DFT results

compound  symmetry  system  functional  remark  result
Si5C3Ge2  R3m, No. 160  -  MACE-MPA-0 (machine-learned potential)  -  bulk modulus 103 GPa
Cs2PtI3F3  Fmm2, No. 42  -  optB88-vdW  -  volume 33 Å³ per atom
NbV3O8  Cm, No. 8  -  r²SCAN  -  formation energy -2.7 eV per atom
W2TiVO8  Immm, No. 71  -  HSE06  not the ground state  largest spin moment on one atom 1.508 μB
Ga4Al4As7Sb  Pm, No. 6  under uniaxial strain of -3% in the [001] direction  PBE+D4  -  electron effective mass 0.07 electron masses
monoclinic Li2ZrO3  C2/c, No. 15  -  LDA  doubtful  hole mass (harmonic mean over directions) 1.311 m_e
MgZn4O5  C2/m, No. 12  under uniaxial strain of +2.25% in the [001] direction  r²SCAN+D4  -  electron effective mass 0.25 electron masses
vacancy-ordered double perovskite Rb2SnBr6  -  +3% (110) biaxial strain  PET-OMat-S+D3(BJ) (machine-learned potential)  -  energy relative to the unstrained cell 4.719 meV/atom; mean in-plane stress, positive in tension 0.696 GPa
Nb3RuCN2  I4mm  at 6 GPa  PBE  -  lattice constant a 4.367 Å; lattice constant c 8.525 Å; density 8.577 g/cm³; mean distance to the nearest neighbour 2.138 Å
Li2IrGa  F-43m, No. 216  -  PBEsol  -  density 8.714 g/cm³; mean distance to the nearest neighbour 2.575 Å; lattice constant a 5.946 Å; mean distance from the Ir site to its 8 nearest neighbours 2.575 Å
Au4InSn  C2, No. 5  +0.8% (001) biaxial strain  PET-MAD-S 1.6 (machine-learned potential)  doubtful  volume 21 Å³ per atom
HfTi2VO8  Pmmm, No. 47  -  r²SCAN  doubtful: it includes the strain energy of another functional's geometry  formation energy -3.3 eV per atom